ZnSiO3 (Amm2) (on the lattice of ZnGeO3) was studied in hybrid DFT (HSE06), where its computed minimum direct energy gap equals 4.543 eV. L21 MnFe2Ga (Fm-3m) was studied in DFT-PBEsol (remark: not the ground state), where its E_f equals -0.13 eV/atom. Within MS0, SrAuCuSi₂ (I-4m2) is found to have an atomic volume of 18.3 Å³ per atom. Within DFT (r2SCAN), Zn₅Tl₂S₈ (I-4m2) is found to have an E_f of -0.71 eV/atom. Within LAK, rocksalt HfN (shear strain of +5.4% between the [110] and [001] directions) (remark: doubtful) is found to have a strain energy per atom of 12.42 meV/atom. Within PBE0, ScZnAlO₄ (R3m) (uniaxial [0001] strain of -3.6%) is found to have a computed bandgap energy of 5.91 eV. Within MS-B86bl, D03 Mg₃La (remark: doubtful: the k-mesh, or the interpolation on it, may be too coarse) is found to have a DOS within ~0.2 eV of EF of 0.463 states/eV per atom and an average Fermi velocity of 6.136 10⁵ m/s. Within DFT-PBEsol, In₂AlN₃ (P-3m1) ((0001) in-plane biaxial strain of -1.6%) is found to have a computed bandgap energy of 1.28 eV.